First-principles data

CuZrTe2 (Pm) by r²SCAN+rVV10 => calculated band gap 0.00 eV
AgCuBeI4 (I-4), (0 0 1)-oriented surface by learned potential, on a structure that it relaxed and DFT didn't => adsorption energy of CO by a learned potential, on a structure that it relaxed and DFT didn't -0.60 eV
orthorhombic BeSiN2 (Pna21) by HSE06 => formation energy -1.31 eV/atom
PbGeS2 (P21/m) by rev-vdW-DF2 => volume 23.7 Å³/atom
SrCdAs2O7 (P-1) by r2SCAN => volume 13.7 Å³/atom
Cs2LiScI6 (P-3m1) by r²SCAN+rVV10 => formation energy -1.61 eV/atom
AgInS2 (Pna21) by r2SCAN => formation energy -0.57 eV/atom
K2SiP2 (Ibam) by r²SCAN+rVV10 => formation energy -0.61 eV/atom
P solute in (001)-oriented Si (+1% strain) in contact with As at Δμ = −0.57 eV by LDA => surface energy 1.05 J/m², clearing potential -0.913 eV, mean surface stress 1.95 N/m, distance to a phase boundary 0.34 eV
Ta2NbBi (I4/mmm) by r²SCAN+rVV10 => volume 21.7 Å³/atom
La3Pt2 (Pm-3m) by r²SCAN+rVV10 => volume 33.9 Å³/atom
DyNiIn (P-62m) by r2SCAN => formation energy -0.56 eV/atom
MgNi2In2Sn (R3m), (0001)-oriented surface by RPBE => adsorption energy of H by RPBE -0.08 eV, adsorption energy of CO by RPBE -1.14 eV, adsorption energy of H less that of CO by RPBE 1.05 eV
LaRu2Si2 (I4/mmm) by r²SCAN+rVV10 => formation energy -0.94 eV/atom
ordered Hf0.5Ti0.5N (I41/amd), (0 0 1)-oriented surface by RPBE => adsorption energy of H by RPBE -0.24 eV
LiPaO3 (Cmcm) by r²SCAN+rVV10 => density 8.37 g/cm³, energy above competing phases -39 meV/atom, cohesive energy 6.86 eV/atom